Computed values

Within HSE06, monoclinic Gd$_3$Bi$_2$O$_8$ (gadolinium bismuth oxide) (space group Cm) is found to have a computed band gap E$_g$ of 0.69 eV.
Within r2SCAN, tetragonal MgCdTe$_2$ (magnesium cadmium telluride) (space group I-42d) is found to have a computed band gap E$_g$ of 2.10 eV.
Within HSE06, monoclinic Rb$_2$MnGaN$_4$ (rubidium manganese gallium nitride) (space group P2/c) is found to have a computed band gap E$_g$ of 1.06 eV.
Within DD-RSH-CAM with spin-orbit coupling, monoclinic K$_3$NbTeS$_3$ (space group Pm) is found to have a computed band gap E$_g$ of 3.30 eV.
Within r2SCAN, tetragonal LiPt$_2$Ga intermetallic (space group P4/mmm) is found to have a computed band gap E$_g$ of 0.00 eV.
triclinic Ba$_3$V$_6$O$_{17}$(O$_2$) (space group P1) was studied in G0W0 with spin-orbit coupling, where its computed band gap E$_g$ equals 4.82 eV.
Within HSE06, BaCu2O2 (space group I41/amd) is found to have a computed band gap E$_g$ of 2.60 eV.
Within r2SCAN, K6NiPtH2S4O12Cl4 (space group Cm) is found to have a computed band gap E$_g$ of 1.96 eV.
orthorhombic Cd$_2$InAsTe$_2$ (space group Pmn2$_1$) was studied in HSE06, where its computed band gap E$_g$ equals 0.94 eV.
Within HSE06, BaSr2Be2O3Te2 (space group R32) is found to have a computed band gap E$_g$ of 3.03 eV.
Within r2SCAN, tetragonal HfZnGa$_2$ intermetallic (space group P4$_2$/mmc) is found to have a computed band gap E$_g$ of 0.00 eV.
Within HSE06, TiTa2ON4 (space group Cmcm) is found to have a computed band gap E$_g$ of 2.64 eV.
Within HSE06, monoclinic GdRuO$_4$ (gadolinium ruthenium oxide) (space group C2/c) is found to have a computed band gap E$_g$ of 2.20 eV.
orthorhombic LiBaScS$_3$ (lithium barium scandium sulfide) (space group Cmcm) was studied in r2SCAN, where its computed band gap E$_g$ equals 1.82 eV.
monoclinic Na$_2$HfGeO$_5$ (space group P2$_1$/c) was studied in HSE06, where its computed band gap E$_g$ equals 5.08 eV.
Within HSE06, hexagonal Al$_8$CO$_4$N$_4$ (space group P6$_3$mc) is found to have a computed band gap E$_g$ of 0.00 eV.
trigonal Sc$_2$Hf$_4$Ta$_2$C$_7$ (scandium hafnium tantalum carbide) (space group P-3m1) was studied in r2SCAN, where its computed band gap E$_g$ equals 0.00 eV.
BC2N (space group R3m) was studied in HSE06 with spin-orbit coupling, where its computed band gap E$_g$ equals 5.02 eV. In experiments on BC2N (phase not stated), the band gap is 2.0 eV.
Within HSE06, Zr2BN (space group Cmcm) is found to have a computed band gap E$_g$ of 0.00 eV.
cubic TcFeAl$_2$ intermetallic (space group Fm-3m) was studied in r2SCAN, where its computed band gap E$_g$ equals 0.00 eV.
Within HSE06, trigonal Li$_4$SrSi$_2$S$_2$ (space group P-3m1) is found to have a computed band gap E$_g$ of 1.34 eV.
Ti8Sn15WO48 (space group Cmm2) was studied in HSE06, where its computed band gap E$_g$ equals 0.84 eV.
Ba9Sn4O17 (space group I-4) was studied in r2SCAN, where its computed band gap E$_g$ equals 3.02 eV.
monoclinic Li$_3$BiZn$_2$O$_6$ (lithium bismuth zinc oxide) (space group C2/m) was studied in HSE06, where its computed band gap E$_g$ equals 3.13 eV.